Simulation summary

At the PBEsol level, the (10-10) surface of Fe2P-type dipalladium silicide (d<sub>slab</sub> = 11.1 Å) shows a density of states within about 0.2 eV of the Fermi level of 0.250 states/eV per atom.

According to PBE, the (100) surface of α-diplatinum silicide (d<sub>slab</sub> = 9.8 Å) (remark: doubtful) has a density of states within about 0.2 eV of the Fermi level of 0.421 states/eV per atom.

At the PBEsol level, the (100) surface of monoclinic FeCo<sub>4</sub> [C2/m] (d<sub>slab</sub> = 7.1 Å) shows a density of states within about 0.2 eV of the Fermi level of 0.996 states/eV per atom, a spin polarisation near the Fermi level of -63.14 % and a largest spin moment on one atom of 2.568 μB.

According to PBE, orthorhombic Ag<sub>3</sub>Sn [Pmmn] has a density of states within about 0.2 eV of the Fermi level of 0.276 states/eV per atom.

At the PBE level, the (110) surface of CsCl-type CoFe (d<sub>slab</sub> = 12.1 Å) shows a density of states within about 0.2 eV of the Fermi level of 0.635 states/eV per atom, a spin polarisation near the Fermi level of -47.41 % and a largest spin moment on one atom of 2.899 μB.

According to r²SCAN, the (001) surface of NiSi [Pmmn] (4.7 Å film) has a density of states within about 0.2 eV of the Fermi level of 0.348 states/eV per atom.

At the PBEsol level, a (11-20) film of ScB2 (about 8 Å thick, with Mg for the outermost Sc) (remark: doubtful) shows a density of states within about 0.2 eV of the Fermi level of 0.388 states/eV per atom.

According to PBE, orthorhombic TiTaSi<sub>4</sub> [F222] has a density of states within about 0.2 eV of the Fermi level of 0.253 states/eV per atom.

According to r²SCAN, a slab cut parallel to the (110) plane of PdNi<sub>3</sub> (film thickness ~8 Å, {111}-oriented with respect to the parent cubic axes, Au in place of the outermost Pd) has a density of states within about 0.2 eV of the Fermi level of 1.039 states/eV per atom, a spin polarisation near the Fermi level of -71.87 % and a largest spin moment on one atom of 0.910 μB.

At the LDA level, the (110) surface of cubic AuCdSb [F-43m] (d<sub>slab</sub> = 7.1 Å) shows a density of states within about 0.2 eV of the Fermi level of 0.454 states/eV per atom.

According to r²SCAN, the (110) surface of RuIr [P4/mmm] (9.5 Å film) has a density of states within about 0.2 eV of the Fermi level of 1.151 states/eV per atom.

At the WC level, the (11-20) surface of rhombohedral NaMoO<sub>2</sub> [R-3m] (d<sub>slab</sub> = 8.5 Å) shows a density of states within about 0.2 eV of the Fermi level of 0.366 states/eV per atom.

According to PBEsol, the (11-20) surface of hexagonal TaNbCP [P-6m2] (d<sub>slab</sub> = 6.1 Å) (remark: doubtful: the cells may differ in a second way, such as a distortion that only some of them made, so their differences needn't come from the stated change) has a density of states within about 0.2 eV of the Fermi level of 0.634 states/eV per atom.

According to SCAN, the (11-20) surface of WC-type tungsten mononitride (d<sub>slab</sub> = 8.6 Å) has a density of states within about 0.2 eV of the Fermi level of 0.499 states/eV per atom.

At the WC level, a (001) film of CrO2 (about 7 Å thick) shows a density of states within about 0.2 eV of the Fermi level of 0.159 states/eV per atom, a spin polarisation near the Fermi level of 90.07 % and a largest spin moment on one atom of 1.970 μB.

According to LDA, the (010) surface of Ir5CoAl6 [Cmmm] (12.7 Å film) has a density of states within about 0.2 eV of the Fermi level of 0.336 states/eV per atom and a largest spin moment on one atom of 0.000 μB.

At the PBE level, the (100) surface of monoclinic W<sub>2</sub>Mo<sub>3</sub> [C2/m] (d<sub>slab</sub> = 19.2 Å) shows a density of states within about 0.2 eV of the Fermi level of 0.678 states/eV per atom.

According to r²SCAN, the (001) surface of orthorhombic AuGa [Pnma] (d<sub>slab</sub> = 6.3 Å) (remark: doubtful) has a density of states within about 0.2 eV of the Fermi level of 0.381 states/eV per atom.

At the revPBE level, a slab cut parallel to the (100) plane of TaGa<sub>3</sub> (about 10 Å thick, with aluminum in place of the outermost gallium) shows a density of states within about 0.2 eV of the Fermi level of 0.405 states/eV per atom.

At the rev-vdW-DF2 level, a sheet of Sb3GaSe4Te2 [Cm] (2 layers) shows a density of states within about 0.2 eV of the Fermi level of 0.082 states/eV per atom.

At the PBEsol level, the (100) surface of D023 ZrAl3 [I4/mmm] (6.0 Å film) shows a density of states within about 0.2 eV of the Fermi level of 0.707 states/eV per atom.

At the PBE level, a (110) film of HfRu (about 11 Å thick, with Li for the outermost Hf) shows a density of states within about 0.2 eV of the Fermi level of 0.709 states/eV per atom.

At the PBEsol level, the (010) surface of orthorhombic AuCuSn<sub>8</sub> [C222] (d<sub>slab</sub> = 17.4 Å) (remark: doubtful) shows a density of states within about 0.2 eV of the Fermi level of 0.496 states/eV per atom.

According to LDA, a 2D slab of hexagonal TaSSe [P6<sub>3</sub>mc] (1-layer) has a density of states within about 0.2 eV of the Fermi level of 0.806 states/eV per atom.

At the LDA level, the (100) surface of MnCoAs [Pmm2] (12.4 Å film) shows a density of states within about 0.2 eV of the Fermi level of 0.880 states/eV per atom, a spin polarisation near the Fermi level of -23.76 % and a largest spin moment on one atom of 3.495 μB.

At the optB86b-vdW level, orthorhombic HfMo [Cmmm] shows a density of states within about 0.2 eV of the Fermi level of 1.064 states/eV per atom and a mean Fermi velocity of 5.322 10⁵ m/s.

According to r²SCAN, the (100) surface of orthorhombic SrCu<sub>2</sub>O<sub>3</sub> [Pmmn] (d<sub>slab</sub> = 9.9 Å) has a density of states within about 0.2 eV of the Fermi level of 0.515 states/eV per atom.

According to PBE, the (10-10) surface of trigonal TiMoN<sub>2</sub> [P-3m1] (d<sub>slab</sub> = 5.0 Å) has a density of states within about 0.2 eV of the Fermi level of 0.523 states/eV per atom.

According to PW91, rhombohedral Hf<sub>2</sub>CN [R-3m] has a density of states within about 0.2 eV of the Fermi level of 0.217 states/eV per atom and a mean Fermi velocity of 9.292 10⁵ m/s.

According to rev-vdW-DF2, a 2D slab of monoclinic HfSnSe<sub>2</sub>Te<sub>2</sub> [Pm] (2L) (remark: doubtful) has a density of states within about 0.2 eV of the Fermi level of 0.255 states/eV per atom.

At the PBEsol level, orthorhombic NbWMo [Fmm2] shows a density of states within about 0.2 eV of the Fermi level of 0.485 states/eV per atom and a mean Fermi velocity of 8.062 10⁵ m/s.

At the PBE+D3(BJ) level, a 2D slab of hexagonal niobium(IV) selenide [P6<sub>3</sub>/mmc] (3L) shows a density of states within about 0.2 eV of the Fermi level of 0.625 states/eV per atom.